Computed values

| Formula | System | Method | Distance from the Ca atom to its nearest neighbour, F (charge +1) [Å] | Displacement of the Ca atom from the lattice site (charge +1) [Å] | Distance from the Ca atom to its nearest neighbour, F (charge 0) [Å] | Displacement of the Ca atom from the lattice site (charge 0) [Å] | Distance from the Ca atom to its nearest neighbour, F (charge -1) [Å] | Displacement of the Ca atom from the lattice site (charge -1) [Å] |
|---|---|---|---|---|---|---|---|---|
| rhombohedral AlF₃ | point defect Ca_{Al} | DD-RSH-CAM | 2.06 | 0.05 | 2.06 | 0.06 | 2.10 | 0.00 |